We ran r2SCAN on BaIrPdAs2 (No. 139) and found that its formation enthalpy is -0.79 eV/atom. We ran the learned potential PET-MAD, at its own relaxed structure and not DFT's on PdPtCuAl (P4/nmm) and found that its volume after relaxation with a machine learning potential is 13.67 Å^3/atom, its ML-potential energy of formation for structures optimised with the same potential is -0.689 eV/atom and its MLIP energy above competing phases (MLIP-relaxed structures) is 16 meV per atom. We ran HSE06 on Na2PdBr5 (No. 2) and found that its computed min. direct gap is 1.01 eV. When KGe3As3 (No. 62) is calculated with r²SCAN+rVV10, the formation enthalpy is -0.25 eV/atom.